Nb5WCo4 (P4/mmm) | DFT-PBEsol (remark: without LO-TO splitting) | highest zone-center phonon 256 cm⁻¹
Co2PdPt4 (I4mm) | MACE-MPA-0 (machine-learned potential) (remark: without LO-TO splitting) | highest zone-center phonon 221 cm⁻¹
La2CrAlO6 (P4/mmm) | CHGNet 0.3.0 (machine-learned potential) (remark: not the ground state; without LO-TO splitting) | highest zone-center phonon 717 cm⁻¹
Mg2CuAl (P63/mmc) | EAM (force field) (remark: without LO-TO splitting) | highest zone-center phonon 306 cm⁻¹
CeLu2In3 (P4/mmm) | PET-OMat-S (machine-learned potential) (remark: without LO-TO splitting) | highest zone-center phonon 129 cm⁻¹
Hg3Zn5S6Te2 (P3m1) | Stillinger-Weber (force field) (remark: without LO-TO splitting) | highest zone-center phonon 439 cm⁻¹
Zn2B2SiO7 (P-421m) | SevenNet-0 (machine-learned potential) (remark: without LO-TO splitting) | highest zone-center phonon 1124 cm⁻¹
Pd4Ag5 (Immm) | DFT-PBEsol (remark: without LO-TO splitting) | highest zone-center phonon 187 cm⁻¹